Calculated properties

## gas-phase formation of InHCl2 and SiCl(CH3)3 from InCl3 and SiH(CH3)3 via ligand exchange
PBE0-D3(BJ)//ωB97X-D3(BJ) results
remark: not checked against measurements
enthalpy change from reactants to products at 298 K: -27.6 kJ mol⁻¹

## gas-phase reaction Hf(N(CH3)2)4 + Si(NH2)4 → Hf(N(CH3)2)3(NH2) + Si(NH2)3(N(CH3)2), second reactant: a molecular model of an amino group; surface modeled: silicon nitride
r²SCAN-D4//ωB97X-D3(BJ) results
remark: not checked against measurements
enthalpy change from reactants to products at 298 K: 7.8 kJ mol⁻¹

## gas-phase formation of RuH2Cl2 and AlH2Cl from RuHCl3 and AlH3 via ligand exchange
ωB97M-V//ωB97X-D3(BJ) results
remark: not checked against measurements; a ground state's spin is unsure
enthalpy change from reactants to products at 298 K: -163.3 kJ mol⁻¹
reaction Gibbs free energy (T = 100 °C, p = 1 bar): -173.6 kJ mol⁻¹
reaction Gibbs free energy (T = 200 °C, p = 1 bar): -176.6 kJ mol⁻¹
reaction Gibbs free energy (T = 300 °C, p = 1 bar): -179.7 kJ mol⁻¹
reaction Gibbs free energy (T = 400 °C, p = 1 bar): -182.9 kJ mol⁻¹

## the gas-phase oxidative addition Rh(C2H4)Cp + H2S → RhH(C2H4)Cp(SH)
r²SCAN-D4//ωB97X-D3(BJ) results
remark: the same calculation in ωB97M-V missed its lab check on transition metals' reaction enthalpies
enthalpy change from reactants to products at 298 K: -139.7 kJ mol⁻¹